DFT results

Task: estimate the LDA (VWN) result for Zr2Se3Te [P3m1, no. 156] (using the Pt2Se3Te cell parameters).
Answer: calculated VBM–CBM gap 0.00 eV

Q: What does DFT-r2SCAN give for Hg6S2SeTe3 [P3m1, no. 156]?
A: The calculated VBM–CBM gap is 0.00 eV.

Task: estimate the HSEsol result for Ca2In3GaTe8 [Pm] (+3.6% biaxial strain in the (010) plane).
Answer: calculated VBM–CBM gap 1.42 eV

Q: What does GLLB-SC give for boron nitride [F-43m, no. 216] (uniaxial strain ε = -1% along [111])?
A: The calculated VBM–CBM gap is 6.58 eV.
Experimentally, unstrained BN (zincblende, F-43m) has a band gap of 6.4 eV (300 K, indirect).